Simulation summary

Sn4Si3C in P3m1 | HSE06 | density of states within about 0.2 eV of the Fermi level 0.070 states/eV per atom | shear modulus (Hill average) 42.79 GPa | Young's modulus (Hill average) 107.1 GPa | elastic constant C11 127.5 GPa | elastic constant C12 46.96 GPa | elastic constant C13 32.56 GPa
Ag3Ga in Pm-3m, biaxially strained by -0.8% in the (111) plane | WC+SOC | density of states within about 0.2 eV of the Fermi level 0.318 states/eV per atom | mean Fermi velocity 11.19 10⁵ m/s
SrZn2GaSi in I4mm | TM | density of states within about 0.2 eV of the Fermi level 0.234 states/eV per atom
SrCuSb in P-6m2, with the lattice vectors of SrPtSb | SCAN | density of states within about 0.2 eV of the Fermi level 0.226 states/eV per atom | mean Fermi velocity 3.747 10⁵ m/s
molybdenum diarsenide in C2/m, (001) plane strained biaxially by +1.6%, remaining dimensions unchanged | r²SCAN+SOC | density of states within about 0.2 eV of the Fermi level 0.371 states/eV per atom
CaLiIn5 in P4/mmm, with the lattice vectors of CaZnIn5 | r2SCAN | density of states within about 0.2 eV of the Fermi level 0.447 states/eV per atom
ZrSnS3Te in P3m1 | HSE06+D3(BJ) | density of states within about 0.2 eV of the Fermi level 0.182 states/eV per atom
WAl2Cu in P4/mmm, with the lattice vectors of WPt2Cu | r2SCAN | density of states within about 0.2 eV of the Fermi level 0.504 states/eV per atom
TiPdSi in P63mc | HSE06 | density of states within about 0.2 eV of the Fermi level 0.266 states/eV per atom | shear modulus (Hill average) 73.21 GPa | Young's modulus (Hill average) 191.1 GPa | elastic constant C11 297.1 GPa | elastic constant C12 154.2 GPa | elastic constant C13 105.5 GPa
Ti5Ga in Cmmm, +3% uniaxial strain along [001] | PBEsol | density of states within about 0.2 eV of the Fermi level 1.294 states/eV per atom | energy relative to the unstrained cell 3.639 meV/atom | uniaxial stress, positive in tension 2.313 GPa
TaMoRhPt in Pmmm | rev-vdW-DF2 | density of states within about 0.2 eV of the Fermi level 0.533 states/eV per atom | mean Fermi velocity 5.894 10⁵ m/s
Ti2MoAu in Fm-3m | WC | density of states within about 0.2 eV of the Fermi level 0.976 states/eV per atom | mean Fermi velocity 3.091 10⁵ m/s